First-principles data

With HSE06, we obtain for AlGa2B2As5 in R3m (R3m ordering, 30% unlike pairs) a density of 4.909 g/cm³, a mean distance to the nearest neighbour of 2.237 Å, a lattice constant a of 3.758 Å and a lattice constant c of 93.37 Å.
Calculations on digallium pentatelluride in C2/m with PBEsol yield a density of 6.309 g/cm³, a mean distance to the nearest neighbour of 2.814 Å, a lattice constant a of 11.04 Å, a lattice constant b of 7.894 Å, a lattice constant c of 4.898 Å and a β of the conventional cell of 106.6 °. Measurements on Ga2Te5 (tetragonal, I4/m) find a density of 5.85 g/cm³.
Calculations on ScZr4TiSn4 in P4/m with r2SCAN yield a density of 6.889 g/cm³, a mean distance to the nearest neighbour of 2.895 Å, a lattice constant a of 7.521 Å, a lattice constant c of 3.974 Å and a mean distance from the Sn site to its 9 nearest neighbours of 2.962 Å.
Calculations on Cu6Pt in R-3 with r2SCAN yield a density of 11.31 g/cm³, a mean distance to the nearest neighbour of 2.539 Å, a lattice constant a of 6.808 Å, a lattice constant c of 6.324 Å and a mean distance from the Pt site to its 12 nearest neighbours of 2.592 Å.
Calculations on PtSrCl6 in R-3m with r²SCAN+D3(BJ) yield a density of 4.011 g/cm³, a mean distance to the nearest neighbour of 2.413 Å, a lattice constant c of 7.583 Å and a mean distance from the Cl site to its first shell of neighbours of 2.323 Å.
With PBEsol, we obtain for Ni7Pb in P-6m2 a density of 10.84 g/cm³, a mean distance to the nearest neighbour of 2.478 Å, a lattice constant a of 5.139 Å, a lattice constant c of 4.140 Å and a mean distance from the Pb site to its 12 nearest neighbours of 2.590 Å.
Calculations on Pb3SnTe4 in Cmmm with r2SCAN yield a density of 7.574 g/cm³, a mean distance to the nearest neighbour of 3.231 Å, a lattice constant a of 9.190 Å, a lattice constant b of 12.99 Å, a lattice constant c of 4.593 Å and a mean distance from the Te site to its 6 nearest neighbours of 3.249 Å.
Calculations on InAu3Ag in C2/c with PBEsol yield a density of 15.31 g/cm³, a mean distance to the nearest neighbour of 2.886 Å, a lattice constant a of 5.116 Å, a lattice constant b of 14.54 Å, a lattice constant c of 5.067 Å and a β of the conventional cell of 110.5 °.
With r2SCAN, we obtain for Al4Ga3NiCa2 in P-4m2 a density of 4.009 g/cm³, a mean distance to the nearest neighbour of 2.661 Å, a lattice constant a of 4.158 Å, a lattice constant c of 10.93 Å and a mean distance from the Ni site to its 4 nearest neighbours of 2.483 Å.
With r2SCAN, we obtain for Pb2SnSiAs4 in I-42m a density of 5.929 g/cm³, a mean distance to the nearest neighbour of 2.556 Å, a lattice constant a of 5.844 Å, a lattice constant c of 14.12 Å and a mean distance from the Pb site to its 4 nearest neighbours of 2.927 Å.
With r2SCAN, we obtain for Lu2ScAuO6 in P-1 a density of 9.149 g/cm³, a mean distance to the nearest neighbour of 2.084 Å, a lattice constant a of 3.394 Å, a lattice constant b of 5.401 Å, a lattice constant c of 6.972 Å and a mean distance from the Au site to its 4 nearest neighbours of 2.003 Å.
With r2SCAN, we obtain for Sc4RuNi2Zn in R-3m a density of 5.835 g/cm³, a mean distance to the nearest neighbour of 2.719 Å, a lattice constant a of 4.525 Å, a lattice constant c of 22.32 Å and a mean distance from the Ru site to its 8 nearest neighbours of 2.742 Å.
With r2SCAN, we obtain for Hf3Pb4O10 in I4/mmm a density of 10.23 g/cm³, a mean distance to the nearest neighbour of 2.197 Å, a lattice constant a of 4.114 Å, a lattice constant c of 29.24 Å and a mean distance from the Pb site to its first shell of neighbours of 2.862 Å.
Calculations on Ir2PbS6 in P-31m with r2SCAN yield a density of 6.976 g/cm³, a mean distance to the nearest neighbour of 2.400 Å, a lattice constant a of 6.305 Å, a lattice constant c of 5.421 Å and a mean distance from the Ir site to its 6 nearest neighbours of 2.348 Å.
Calculations on Sn2Rh in Fddd with r2SCAN yield a density of 9.362 g/cm³, a mean distance to the nearest neighbour of 2.719 Å, a lattice constant a of 5.340 Å, a lattice constant b of 10.29 Å, a lattice constant c of 17.58 Å and a mean distance from the Sn site to its 4 nearest neighbours of 2.806 Å. Measurements on Sn2Rh (CoGe2 type) find a density of 9.39 g/cm³ (low-temperature form).
Calculations on Ga2AsBi in I-42d with r2SCAN yield a density of 6.518 g/cm³, a mean distance to the nearest neighbour of 2.542 Å, a lattice constant a of 6.015 Å, a lattice constant c of 11.92 Å and a mean distance from the Ga site to its 4 nearest neighbours of 2.603 Å.